Calculated properties

Calculations on the reaction TiCp2* → Ti(cyclo[CCHCHCHCH])(Cp)* + H* on Si/Ti-terminated C54-TiSi2(131) (axes a < b < c) with harmonic transition-state theory on r2SCAN+rVV10//rev-vdW-DF2 (remark: the same calculation in rev-vdW-DF2 missed its lab check on barriers; an adsorbate's ring lies on the surface, and has nearly left its metal) yield a log10(k$_{f}$/s⁻¹) at 200 °C of 4.3, a log10(k$_{f}$/s⁻¹) at 300 °C of 5.8, a log10(k$_{f}$/s⁻¹) at 400 °C of 6.8 and a log10 of the reverse rate constant in s⁻¹ at 300 °C, per site at unit coverages of 5.0.

Calculations on the HBr* dissociation step to Br* + H* on Al$_{3}$Sc(111), Al/Sc termination, 8.6 Br per nm² precoverage (slab cell with a surface area of 1.16 nm²) with harmonic transition-state theory on r2SCAN+rVV10//rev-vdW-DF2 (remark: the same calculation in rev-vdW-DF2 missed its lab check on clean surfaces' barriers; the barrier may be too low, as DFT didn't follow the whole path) yield a log10(k$_{f}$/s⁻¹) at 200 °C of 5.4, a log10(k$_{f}$/s⁻¹) at 300 °C of 6.5, a log10(k$_{f}$/s⁻¹) at 400 °C of 7.3, a log10 of the reverse rate constant in s⁻¹ at 300 °C, per site at unit coverages of 1.8 and a log₁₀ of the reaction probability per gas-surface collision at 300 °C, without blocking by the layer of -5.9.